Simulation summary

When the aqueous conversion of [CoF4(H2O)2]⁻ (octahedral, singlet) to [CoF4(H2O)2]⁻ (octahedral, quintet) is calculated with ωB97M-V/SMD//B3LYP-D4 with 12 explicit outer waters and a learned potential's vibrations (remark: not checked against measurements; unsure by about 10 kJ/mol), the standard Gibbs energy change at 25 °C is 9.0 kJ/mol.

We ran LC-ωPBE-D3(BJ)/SMD//B3LYP-D4 with no outer waters on the aqueous conversion of [Fe(NH3)2(OH)(H2O)3]²⁺ (octahedral, sextet) to [Fe(NH3)2(OH)(H2O)2]²⁺ (trigonal bipyramidal, sextet) (equation balanced using liquid H2O) (remark: not checked against measurements) and found that its standard Gibbs energy change at 25 °C is 16.7 kJ/mol.

We ran ωB97M-V/SMD//B3LYP-D4 with no outer waters on the aqueous conversion of [Ga(C3H6NO3)(H2O)4]²⁺ (octahedral, singlet, ligand bound by 1 amine N and 1 carboxyl O, protonated at alcohol O) to [Ga(C3H7NO3)(OH)(H2O)4]²⁺ (octahedral, singlet, ligand bound by 1 carboxyl O, protonated at alcohol O and amine N) (balanced by liquid water; ligand, in any protonation state: L-serinate) (remark: not checked against measurements) and found that its standard Gibbs energy change at 25 °C is 14.0 kJ/mol.

We ran LC-ωPBE-D3(BJ)/SMD//B3LYP-D4 with no outer waters on the aqueous conversion of [WO2(H3SiO4)(OH)(H2O)2] (distorted octahedral, singlet, ligand bound by 1 O, protonated at O ×3) to [WO2(H3SiO4)(OH)(H2O)] (trigonal bipyramidal, singlet, ligand bound by 1 O, protonated at O ×3) (balanced by liquid water; ligand, in any protonation state: silicate) (remark: not checked against measurements) and found that its standard Gibbs energy change at 25 °C is 11.1 kJ/mol.

When the aqueous conversion of [Ti(C3H3O4)2(OH)2(H2O)] (distorted octahedral, singlet, ligand bound by 3 carboxyl O, protonated at carboxyl O ×2) to [Ti(C3H2O4)(C3H3O4)(OH)(H2O)2] (octahedral, singlet, ligand bound by 3 carboxyl O, protonated at carboxyl O) (balanced by liquid water; ligand, in any protonation state: malonate) is calculated with LC-ωPBE-D3(BJ)/SMD//B3LYP-D4 with no outer waters (remark: not checked against measurements), the standard Gibbs energy change at 25 °C is 2.7 kJ/mol.

When the aqueous conversion of [MoOF2(OH)3]²⁻ (octahedral, doublet) to [MoO2F2(OH)]²⁻ (trigonal bipyramidal, doublet) (equation balanced using liquid H2O) is calculated with PBE0-D3(BJ)/SMD//B3LYP-D4 with no outer waters (remark: not checked against measurements), the standard Gibbs energy change at 25 °C is -3.2 kJ/mol.

When the aqueous conversion of [Hg(C2O4)(H2O)3] (distorted square pyramidal, singlet, ligand bound by 2 carboxyl O) to [Hg(C2HO4)(OH)(H2O)] (T-shaped, singlet, ligand bound by 1 carboxyl O, protonated at carboxyl O) (balanced by liquid water; ligand, in any protonation state: oxalate) is calculated with LC-ωPBE-D3(BJ)/SMD//B3LYP-D4 with no outer waters (remark: not checked against measurements), the standard Gibbs energy change at 25 °C is -5.6 kJ/mol.

We ran PBE0-D3(BJ)/SMD//B3LYP-D4 with no outer waters on the aqueous conversion of [TiO(C4H2O4)(H2O)3] (distorted octahedral, singlet, ligand bound by 2 carboxyl O) to [TiO(C4H2O4)(H2O)2] (square pyramidal, singlet, ligand bound by 2 carboxyl O) (balanced by liquid water; ligand, in any protonation state: maleate) (remark: not checked against measurements) and found that its standard Gibbs energy change at 25 °C is 3.4 kJ/mol.

We ran PBE0-D3(BJ)/SMD//B3LYP-D4 with no outer waters on the aqueous conversion of [Hg(C3H4N2)(H2O)5]²⁺ (distorted octahedral, singlet, ligand bound by 1 ring N, protonated at ring N) to [Hg(C3H4N2)(H2O)3]²⁺ (seesaw, singlet, ligand bound by 1 ring N, protonated at ring N) (balanced by liquid water; ligand, in any protonation state: pyrazole) (remark: not checked against measurements) and found that its standard Gibbs energy change at 25 °C is -2.9 kJ/mol.

When the aqueous conversion of [Ta(HCO3)(OH)4(H2O)] (distorted octahedral, singlet, ligand bound by 1 O, protonated at O) to [Ta(CO3)(OH)3(H2O)] (octahedral, singlet, ligand bound by 2 O) (balanced by liquid water; ligand, in any protonation state: carbonate) is calculated with LC-ωPBE-D3(BJ)/SMD//B3LYP-D4 with no outer waters (remark: not checked against measurements), the standard Gibbs energy change at 25 °C is -7.4 kJ/mol.

When the aqueous conversion of [Bi(HO2)2(H2O)4]⁺ (roughly octahedral, singlet, ligand bound by 2 O, protonated at O ×2) to [Bi(HO2)2(H2O)5]⁺ (pentagonal bipyramidal, singlet, ligand bound by 2 O, protonated at O ×2) (balanced by liquid water; ligand, in any protonation state: peroxide) is calculated with r2SCAN-D4/SMD//B3LYP-D4 with no outer waters (remark: not checked against measurements), the standard Gibbs energy change at 25 °C is 11.2 kJ/mol.

We ran r2SCAN-D4/SMD//B3LYP-D4 with no outer waters on the aqueous conversion of [BiF2(OH)(H2O)2] (distorted square pyramidal, singlet) to [BiF2(OH)] (trigonal pyramidal, singlet) (equation balanced using liquid H2O) (remark: not checked against measurements) and found that its standard Gibbs energy change at 25 °C is -4.0 kJ/mol.

When the aqueous conversion of [ReO2(O2)(OH)(H2O)] (roughly octahedral, singlet, ligand bound by 2 O) to [ReO3(HO2)(H2O)] (trigonal bipyramidal, singlet, ligand bound by 1 O, protonated at O) (balanced by liquid water; ligand, in any protonation state: peroxide) is calculated with ωB97M-V/SMD//B3LYP-D4 with no outer waters (remark: not checked against measurements), the standard Gibbs energy change at 25 °C is 10.7 kJ/mol.

We ran r2SCAN-D4/SMD//B3LYP-D4 with no outer waters on the aqueous conversion of [TeCl(OH)3(H2O)2] (distorted octahedral, singlet) to [TeCl(OH)3(H2O)] (square pyramidal, singlet) (equation balanced using liquid H2O) (remark: not checked against measurements) and found that its standard Gibbs energy change at 25 °C is -8.9 kJ/mol.

When the aqueous conversion of [TiO(C2H3O2)2(H2O)2] (distorted pentagonal bipyramidal, singlet, ligand bound by 4 carboxyl O) to [Ti(C2H3O2)(C2H4O2)(OH)3] (octahedral, singlet, ligand bound by 3 carboxyl O, protonated at carboxyl O) (balanced by liquid water; ligand, in any protonation state: acetate) is calculated with PBE0-D3(BJ)/SMD//B3LYP-D4 with no outer waters (remark: not checked against measurements), the standard Gibbs energy change at 25 °C is -0.2 kJ/mol.

We ran r2SCAN-D4/SMD//B3LYP-D4 with no outer waters on the aqueous conversion of [NiF3(OH)(H2O)2]²⁻ (distorted octahedral, triplet) to [NiF3(OH)(H2O)]²⁻ (square pyramidal, triplet) (equation balanced using liquid H2O) (remark: not checked against measurements; a species may have a lower form) and found that its standard Gibbs energy change at 25 °C is 5.1 kJ/mol.

When the aqueous conversion of [Fe(C2H5O7P2)(OH)(H2O)3]⁻ (octahedral, sextet, ligand bound by 2 phosphoryl O, protonated at alcohol O and phosphoryl O) to [Fe(C2H5O7P2)(OH)(H2O)2]⁻ (trigonal bipyramidal, sextet, ligand bound by 2 phosphoryl O, protonated at alcohol O and phosphoryl O) (balanced by liquid water; ligand, in any protonation state: 1-hydroxyethane-1,1-diphosphonate) is calculated with r2SCAN-D4/SMD//B3LYP-D4 with no outer waters (remark: not checked against measurements), the standard Gibbs energy change at 25 °C is 7.8 kJ/mol.

We ran r2SCAN-D4/SMD//B3LYP-D4 with no outer waters on the aqueous conversion of [Cu(SO4)2(H2O)4]²⁻ (octahedral, doublet, ligand bound by 2 sulfuryl O) to [Cu(SO4)2(H2O)2]²⁻ (square pyramidal, doublet, ligand bound by 3 sulfuryl O) (balanced by liquid water; ligand, in any protonation state: sulfate) (remark: not checked against measurements) and found that its standard Gibbs energy change at 25 °C is -8.1 kJ/mol.

We ran LC-ωPBE-D3(BJ)/SMD//B3LYP-D4 with no outer waters on the aqueous conversion of [Ga(C6H6O7)(H2O)4]⁺ (octahedral, singlet, ligand bound by 1 alcohol O and 1 carboxyl O, protonated at carboxyl O ×2) to [Ga(C6H6O7)(H2O)3]⁺ (octahedral, singlet, ligand bound by 1 alcohol OH and 2 carboxyl O, protonated at carboxyl O and coordinated alcohol O) (balanced by liquid water; ligand, in any protonation state: citrate) (remark: not checked against measurements) and found that its standard Gibbs energy change at 25 °C is -4.4 kJ/mol.

We ran ωB97M-V/SMD//B3LYP-D4 with no outer waters on the aqueous conversion of [Ni(C6H4O2)2(H2O)2]²⁻ (octahedral, triplet, ligand bound by 4 phenolic O) to [Ni(C6H4O2)2]²⁻ (tetrahedral, triplet, ligand bound by 4 phenolic O) (balanced by liquid water; ligand, in any protonation state: catecholate) (remark: not checked against measurements) and found that its standard Gibbs energy change at 25 °C is 1.5 kJ/mol.

When the aqueous conversion of [Ga(C3H2O4)(OH)(H2O)3] (octahedral, singlet, ligand bound by 2 carboxyl O) to [Ga(C3H2O4)(OH)(H2O)2] (trigonal bipyramidal, singlet, ligand bound by 2 carboxyl O) (balanced by liquid water; ligand, in any protonation state: malonate) is calculated with PBE0-D3(BJ)/SMD//B3LYP-D4 with no outer waters (remark: not checked against measurements), the standard Gibbs energy change at 25 °C is 0.1 kJ/mol.

We ran LC-ωPBE-D3(BJ)/SMD//B3LYP-D4 with no outer waters on the aqueous conversion of H4P2O7 (singlet, closed by a hydrogen bond from an acidic OH to another of its oxygens, protonated at phosphoryl O ×4) to H4P2O7 (singlet, protonated at phosphoryl O ×4) (ligand, in any protonation state: pyrophosphate) (remark: not checked against measurements) and found that its standard Gibbs energy change at 25 °C is 0.9 kJ/mol.

We ran ωB97M-V/SMD//B3LYP-D4 with 12 explicit outer waters and a learned potential's vibrations on the aqueous conversion of [Cu(C6H5O7)(H2O)3]⁻ (octahedral, doublet, ligand bound by 1 alcohol OH and 2 carboxyl O, protonated at coordinated alcohol O) to [Cu(C6H5O7)(H2O)3]⁻ (square pyramidal, doublet, ligand bound by 1 alcohol OH and 1 carboxyl O, protonated at coordinated alcohol O) (ligand, in any protonation state: citrate) (remark: not checked against measurements; unsure by about 10 kJ/mol) and found that its standard Gibbs energy change at 25 °C is 36.0 kJ/mol.

When the aqueous conversion of [Pb(C3H4N2)(OH)(H2O)2]⁺ (seesaw, singlet, ligand bound by 1 ring N, protonated at ring N) to [Pb(C3H4N2)(OH)(H2O)3]⁺ (square pyramidal, singlet, ligand bound by 1 ring N, protonated at ring N) (balanced by liquid water; ligand, in any protonation state: imidazole) is calculated with ωB97M-V/SMD//B3LYP-D4 with 12 explicit outer waters and a learned potential's vibrations (remark: not checked against measurements; unsure by about 10 kJ/mol), the standard Gibbs energy change at 25 °C is 22.0 kJ/mol.